crystal & symmetry & case & functional & remark & result \\
\hline
Pd2Al3 & P-3m1 & free-standing 0.82 nm diameter [0001] nanowire, 17 atoms per repeat, as Al10Pd7 & PBEsol on rescaled r2SCAN geometries & - & electronic density of states at the Fermi energy, N(E$_F$) 0.447 states/(eV atom) \\
tantalum nitride & Fm$\bar{3}$m & free-standing (100) nanofilm (thickness 2.2 nm), 10-layer slab & PBEsol + non-self-consistent spin-orbit coupling on rescaled r2SCAN geometries & - & electronic density of states at the Fermi energy, N(E$_F$) 0.346 states/(eV atom) \\
ditantalum silicide & I4/mcm & free-standing [110] nanowire (d = 0.65 nm), 18 atoms/cell, cell formula Ta$_{12}$Si$_6$ & PBEsol on rescaled r2SCAN geometries & - & electronic density of states at the Fermi energy, N(E$_F$) 0.441 states/(eV atom) \\
scandium trialuminide & Pm$\bar{3}$m & random distribution of Cl on the Al sublattice, 5.8 defects per 100 lattice sites, i.e. 8% of the Al sublattice & r2SCAN on PBEsol geometries & many defects may have changed form on relaxing & electronic density of states at the Fermi energy, N(E$_F$) 0.37 states/(eV atom) \\
Al$_3$Ir & P6$_3$/mmc & free-standing (11$\bar{2}$0) nanofilm (thickness 0.85 nm), 4-layer slab & r²SCAN & - & electronic density of states at the Fermi energy, N(E$_F$) 0.244 states/(eV atom) \\
platinum & Fm$\bar{3}$m & free-standing (111) nanofilm (thickness 1.13 nm), 5-atomic-layer slab, ordered O adsorption on the top side at a coverage of 7.5 × 10¹⁴ atoms/cm² & r2SCAN on rescaled PBEsol geometries & - & Fermi-level DOS normalized per conductor atom 1.59 states/(eV atom) \\
Pt$_2$Al$_3$ & P$\bar{3}$m1 & free-standing (01$\bar{1}$2) nanofilm (thickness 1.48 nm), 21-layer slab & PBEsol on rescaled r2SCAN geometries & - & electronic density of states at the Fermi energy, N(E$_F$) 0.308 states/(eV atom) \\
Ta2N & P-3m1 & free-standing 0.65 nm diameter [0001] nanowire, 12 atoms per repeat, as Ta8N4 & r²SCAN & magnetic here, unlike the bulk, perhaps spuriously; another spin state competes & electronic density of states at the Fermi energy, N(E$_F$) 0.246 states/(eV atom) \\
niobium disilicide & P6$_2$22 & free-standing (0001) nanofilm (thickness 2.2 nm), 10-layer slab & r²SCAN & - & electronic density of states at the Fermi energy, N(E$_F$) 0.515 states/(eV atom) \\
platinum dialuminide & Fm$\bar{3}$m & antisite mixing between the sublattices, long-range atomic order 0.00, ordered limit 1, random limit 0 & r2SCAN on PBEsol geometries & the lattice partly rebuilt itself on relaxing; a cell changed shape, which a film might not allow & electronic density of states at the Fermi energy, N(E$_F$) 0.27 states/(eV atom); excess energy per atom over the defect-free crystal 0.284 eV per atom \\
tantalum carbide & Fm$\bar{3}$m & random distribution of Cu on the Ta sublattice, 12.0 defects per 100 lattice sites, i.e. 24% of the Ta sublattice & LDA on PBEsol geometries & not fully relaxed & electronic density of states at the Fermi energy, N(E$_F$) 0.38 states/(eV atom) \\
TaP & I41md & free-standing 0.57 nm thick (001) film, 4 atomic layers, unlike faces with the top one Ta-terminated, with 9 F atoms/nm² adsorbed in an ordered layer on the top face & r²SCAN & - & Fermi-level DOS normalized per conductor atom 0.516 states/(eV atom) \\
titanium & P6$_3$/mmc & free-standing [0001] nanowire (d = 0.79 nm), 13 atoms per period & RPBE on rescaled r2SCAN geometries & partly reconstructed from the ideal cut; a lower magnetic state may have been missed & electronic density of states at the Fermi energy, N(E$_F$) 0.800 states/(eV atom) \\
tantalum & Im$\bar{3}$m & random distribution of Ni on the Ta sublattice, 3.0 for every 100 atomic sites of the perfect crystal & LDA on PBEsol geometries & - & electronic density of states at the Fermi energy, N(E$_F$) 1.1 states/(eV atom) \\
Cu$_2$Al$_3$ & P$\bar{3}$m1 & free-standing (10$\bar{1}$0) nanofilm (thickness 0.78 nm), 7 atomic planes, top and bottom surfaces terminated by aluminum & PBEsol on rescaled r2SCAN geometries & - & electronic density of states at the Fermi energy, N(E$_F$) 0.390 states/(eV atom) \\
titanium disilicide & Fddd & free-standing (010) nanofilm (thickness 0.62 nm), 9-atomic-layer slab, a shortest and c longest, Si termination on both sides, each cut 0.72 Å above the next Ti plane, ordered H overlayer adsorbed on the top side at a coverage of 4.9 atoms nm⁻² & r²SCAN & - & Fermi-level DOS normalized per conductor atom 0.334 states/(eV atom) \\
copper & Fm$\bar{3}$m & free-standing (111) nanofilm (thickness 3.1 nm), 15-atomic-layer slab, ordered O adsorption on the top side at a coverage of 9 × 10¹⁴ atoms/cm² & r²SCAN & magnetic here, unlike the bulk, perhaps spuriously; functionals differ widely on its moments & Fermi-level DOS normalized per conductor atom 0.304 states/(eV atom) \\
diplatinum silicide & I4/mmm & free-standing [001] nanowire (d = 0.63 nm), 12 atoms/cell, cell formula Pt$_8$Si$_4$ & r²SCAN & - & electronic density of states at the Fermi energy, N(E$_F$) 0.620 states/(eV atom) \\
IrAl & Pm-3m & randomly placed Si atoms on Al sites, 6.1 per 100 lattice sites, or 12% of the Al sites & r2SCAN on PBEsol geometries & a cell changed shape, which a film might not allow & electronic density of states at the Fermi energy, N(E$_F$) 0.28 states/(eV atom) \\
rhodium & Fm$\bar{3}$m & random distribution of Ti on the Rh sublattice, 12.0 for every 100 atomic sites of the perfect crystal & r2SCAN on PBEsol geometries & - & electronic density of states at the Fermi energy, N(E$_F$) 1.0 states/(eV atom) \\
nickel monosilicide & Pnma & random distribution of In on the Si sublattice, 12.0 defects per 100 lattice sites, i.e. 24% of the Si sublattice & r2SCAN on PBEsol geometries & a cell changed shape, which a film might not allow & electronic density of states at the Fermi energy, N(E$_F$) 0.23 states/(eV atom) \\
tungsten & Im$\bar{3}$m & random distribution of Rh on the W sublattice, 3.0 for every 100 atomic sites of the perfect crystal & r2SCAN on PBEsol geometries & - & electronic density of states at the Fermi energy, N(E$_F$) 0.52 states/(eV atom) \\
aluminum & Fm$\bar{3}$m & random distribution of Cu on the Al sublattice, 5.8 for every 100 atomic sites of the perfect crystal & r2SCAN on PBEsol geometries & - & electronic density of states at the Fermi energy, N(E$_F$) 0.33 states/(eV atom) \\
titanium trialuminide & I4/mmm & antisite mixing between the sublattices, D0₂₂ structure, antisite disorder with LRO S = 0.50 (1 ordered, 0 random), initial magnetic moments parallel & r2SCAN on PBEsol geometries & a cell changed shape, which a film might not allow; this functional tends to overestimate metals' moments; relaxed without spin & electronic density of states at the Fermi energy, N(E$_F$) 0.51 states/(eV atom); excess energy per atom over the defect-free crystal 0.176 eV per atom \\
AuAl2 & Fm-3m & free-standing 3.12 nm thick (111) film, 27 atomic layers, both faces Al-terminated and cut 0.87 Å above the next Au layer & PBEsol + non-self-consistent spin-orbit coupling on rescaled r2SCAN geometries & - & electronic density of states at the Fermi energy, N(E$_F$) 0.454 states/(eV atom) \\
cobalt aluminide & Pm$\bar{3}$m & random distribution of interstitial oxygen, concentration of 6.1 per 100 lattice sites, magnetic moments initialized parallel & LDA on PBEsol geometries & the interstitials may not be on their most stable site; not fully relaxed & electronic density of states at the Fermi energy, N(E$_F$) 0.44 states/(eV atom) \\
niobium phosphide & I4$_1$md & free-standing (100) nanofilm (thickness 0.67 nm), 4-atomic-layer slab, ordered N adsorption on the top side at a coverage of 2.6 × 10¹⁴ atoms/cm² & RPBE on rescaled r2SCAN geometries & functionals differ widely on its moments & Fermi-level DOS normalized per conductor atom 0.764 states/(eV atom) \\
triniobium aluminide & Pm$\bar{3}$n & random distribution of Al on the Nb sublattice, 6.2 defects per 100 lattice sites, i.e. 8% of the Nb sublattice & LDA on PBEsol geometries & - & electronic density of states at the Fermi energy, N(E$_F$) 1.1 states/(eV atom) \\
Ru$_2$Al$_3$ & I4/mmm & free-standing (110) nanofilm (thickness 0.65 nm), 3-layer slab & PBEsol + non-self-consistent spin-orbit coupling on rescaled r2SCAN geometries & - & electronic density of states at the Fermi energy, N(E$_F$) 0.578 states/(eV atom) \\